| Crystal | Space group | Case | Method | Remark | Work function Φ [eV] |
|---|---|---|---|---|---|
| Y2Pt4InGa | P-3m1 | (10-10) surface, 7.7 Å film | r²SCAN+D3(BJ) | - | 3.82 |
| YAgSi | Pnma | (100) surface, 14.1 Å film | HSE06 | - | 2.14 |
| tetragonal Ag3Cu (100) | P4/nmm | film thickness 4.3 Å | r²SCAN+D3(BJ)-ATM | doubtful | 4.22 |
| tetragonal InIr4Y5 (110) | P4/mmm | film thickness 7.1 Å | rev-vdW-DF2 | - | 3.86 |
| cubic AlCoHfIr (110) | F-43m | film thickness 6.5 Å | HISS | doubtful | 4.27 |
| tetragonal BaRh2Zn2 (100) | I4/mmm | film thickness 11.2 Å | r2SCAN | - | 3.57 |
| hexagonal Al3In2RhY3 (10-10) | P-62m | film thickness 12.3 Å | HSE12 | - | 3.55 |
| monoclinic HfSTe | Pm | ultrathin sheet, 1-layer-thick film | rev-vdW-DF2 | - | 5.04 |
| tetragonal CaIr2ScTa (100) | I-4m2 | film thickness 6.5 Å | optB88-vdW | - | 3.95 |
| tetragonal germanium phosphide (110) | I4mm | film thickness 5.0 Å | PBEsol | - | 5.00 |
| CuGaIrZn | - | (100)-oriented slab, about 10 Å thick, with lithium in place of the outermost copper | LDA | - | 4.12 |
| rhombohedral Ni3Pt (10-10) | R-3m | film thickness 6.8 Å | HSE06 | - | 4.60 |
| Co3FeSc4 | - | (100)-oriented slab, ~9 Å thick ({110} of the parent cubic lattice), outermost Co replaced by Ru | r2SCAN | doubtful | 4.13 |
| trigonal MoN2Ti (10-10) | P-3m1 | film thickness 7.4 Å | LDA | - | 4.59 |
| trigonal Co3Ni2Rh (11-20) | P3m1 | film thickness 5.1 Å | PBEsol | - | 4.62 |
| Au2Sn3 | R-3c | (10-11) surface, 8.8 Å film | r2SCAN | - | 4.36 |